Computed values

crystal  case  functional  remark  quadrupole coupling C_Q of ¹⁷O [MHz]
amorphous InGaZnO4 (cooled at 270 K/ps)  O atom (bonded to 1 In, 2 Ga and 1 Zn; to 1 In, 1 Ga and 1 Zn without the defect; 3.07 Å from the defect) at an O vacancy (charge +2; the missing O was bonded to 1 In, 1 Ga and 2 Zn; nearest metals Zn at 1.6 Å, In at 2.3 Å, Zn at 2.3 Å, Ga at 2.7 Å and In at 3.4 Å)  HSE06 on r2SCAN geometries  such values missed their lab check; a learned potential made the glass  3.51